Simulation summary

tetragonal Fe7Pb (I4/mmm)
functional: SCAN
remark: doubtful: it includes the strain energy of another functional's geometry
E_f: 0.15 eV atom⁻¹